compound; space group; theory; bulk modulus [GPa]
Sc3Ag2; I4/mmm; HSE06; 73